Simulation summary

crystal	system	functional	remark	result
one adsorbed H atom on an Re(0001) substrate	-	transition-state theory on r²SCAN+rVV10	this method missed its lab check on barriers	rate per path of hopping in the easiest direction (25 °C) 3.8e+09 s⁻¹; rate per path of hopping in the easiest direction (100 °C) 2e+10 s⁻¹; rate per path of hopping in the easiest direction (250 °C) 1.4e+11 s⁻¹; rate per path of hopping in the easiest direction (400 °C) 4.2e+11 s⁻¹
β-Si3N4(0001) functionalized with NH2 at 6.0/nm² and NH at 6.0/nm²	band of the twist of NH2 bonded to Hf and Si (mixed with the rock of NH2 bonded to Hf and Si; the lower in wavenumber of 2 such; one mode per cell) at the reacting site after the step N-H* + N-HfCl3* → (N)2HfCl2* + HCl (earlier: HfCl4 binds at N-H and loses Cl as HCl), lateral cell size 1.5 nm²	r²SCAN+rVV10	the product may have lower forms	share of the named motion in the band 51 %
splitting of the B–O bond of B(OH)2-OSi(OH)3 (a molecular model of borosilicate glass) on reaction with HF in water	1 further explicit water, etchant at 1 mol/L, associative path	ωB97M-V/SMD//B3LYP-D4	this method missed its lab check	Gibbs energy of the reactant complex relative to the separated reactants (25 °C) 18.6 kJ/mol; Gibbs energy of the first transition state relative to the separated reactants (B-F forms and H transfer, 25 °C) 54.1 kJ/mol; Gibbs energy of the first intermediate relative to the separated reactants (adduct, 25 °C) 52.8 kJ/mol; Gibbs energy of the second transition state relative to the separated reactants (H transfer, 25 °C) 66.5 kJ/mol; Gibbs energy of the second intermediate relative to the separated reactants (adduct, 25 °C) 15.4 kJ/mol; Gibbs energy of the third transition state relative to the separated reactants (2 H transfers, 25 °C) 52.9 kJ/mol
H2O* → OH* + H* on Ru(0001) precovered with 1.3 cod nm⁻²	1.59 nm² cell, cod: 1,5-cyclooctadiene	optB88-vdW//rev-vdW-DF2	the same calculation in rev-vdW-DF2 missed its lab check on clean surfaces' barriers; the clean surface's cell may differ in width	energy of the transition state less that on the clean surface, both relative to the gas 0.00 eV
Zn-substituted Ti(0001) (one host atom replaced in the top layer)	-	rev-vdW-DF2	magnetic, but relaxed without spin	height of Zn above the clean surface's top atoms 0.12 Å; displacement of Zn from the lattice site 0.12 Å; distance from Zn to the nearest Ti 2.82 Å; Bader charge of Zn -0.94 e; largest displacement of a host atom 0.10 Å
Zr–O bond-breaking reaction between OH⁻ and Zr(OSiH3)2(OH)-OSiH3 (zirconium silicate in the cluster approximation) under aqueous conditions	3 more waters included explicitly, 1 mol dm⁻³ etchant, proceeds by hydrolysis	ωB97M-V/SMD//B3LYP-D4	this method missed its lab check; includes the metal's uptake of water; the metal may hold too few waters; forms with a further bridge, which can be much lower, were left out	electronic energy of the reactant complex relative to the separated reactants -159.3 kJ/mol; electronic energy of the product complex relative to the separated reactants -133.7 kJ/mol
Si0.75Ge0.25(110)/SiO2 interface with Si0.75Ge0.25 pseudomorphically strained to Si	Si dangling bond (backed by three Si, a centre of the Pb family) near the interface, 0.9 Å into the Si0.75Ge0.25 from interface 1, total charge -1, reaction: Si-H + H in a bond of the channel → bare Si + H2	HISS	one path at one site in one model; the bonds that change differ from those named; the same calculation in HSE06 missed its lab check	forward barrier 0.91 eV; reverse barrier 1.03 eV; reaction energy (final less initial state) -0.12 eV
a-InGaZnO (In:Ga:Zn = 1:4:1)	Ga atom (with a share of the trapped electrons; neighbours O at 1.89, 1.90 and 1.93 Å; nearest metal In at 2.76 Å; 2.39 Å from the defect) at interstitial H (charge -1; as a hydroxyl; nearest metals Ga at 2.4 Å, Zn at 2.4 Å, Ga at 2.5 Å, Ga at 2.5 Å and In at 2.8 Å)	DFT (r2SCAN)	such values missed their lab check; a learned potential made the glass; metals trap two of the electrons, and in HSE06 such forms are almost never as stable as charge +1	quadrupole coupling C_Q of ⁷¹Ga -18.8 MHz; field-gradient asymmetry η 0.44